Computed values

1. Cu3Sn (space group P63/mmc): HISS (remark: without LO-TO splitting) highest optical phonon frequency at Γ 209 cm-1
2. HfScB4 (space group P6/mmm), 2 + 2 superlattice: r²SCAN calculated VBM–CBM gap 0.00 eV